Task: estimate the r2SCAN result for Ag as a dilute alloying solute in Ta2Mo2C3 [C2/m].
Answer: solution energy of Ag on the Mo site 2.68 eV, heat of solution of silver on the molybdenum sublattice at the solubility limit 2.68 eV and relaxation volume of Ag on the Mo site 3.3 Å3